Formula & Case & Method & Remark & Result \\
\hline
amorphous HfO2 with 6.7 F per nm² & etch step *HfF4 + HCl(g) → *HfF4-Cl + H (on 1 O) (HCl splitting its H-Cl bond), at a site where one Hf atom starts bonded to O at 1.96, O at 2.03, O at 2.03, F at 2.16, F at 2.18, F at 2.25, F at 2.43 Å, 1.19 nm² cell & r²SCAN+rVV10 & one patch of a glass that a learned potential made; one site of one small amorphous model; the saddle covers only a later part of the step; the saddle may be that of another motion; the surface is metastable, as it has a lower form & interatomic Hf-Cl distance in the activated complex (bond made by the reaction) 4.40 Å; interatomic Cl-H distance in the activated complex (bond cleaved by the reaction) 2.14 Å; lower bound on the imaginary frequency of the transition state 83 cm^-1 \\
Si at the (10$\bar{1}$1)[1$\bar{2}$10] symmetric tilt boundary in hexagonal close-packed Ru & substitutional (Ru replaced), solute loading 1.52 atoms per nm² & r²SCAN + Landauer transport & this method missed its lab check on pure metals' clean boundaries; may not be converged & ΔRA relative to the clean boundary 0.172 fΩ m²; RA 0.456 fΩ m²; mean electron reflectivity 42.6 %; conductance per area from the Landauer formula 0.9331 ×10¹⁵ S/m² \\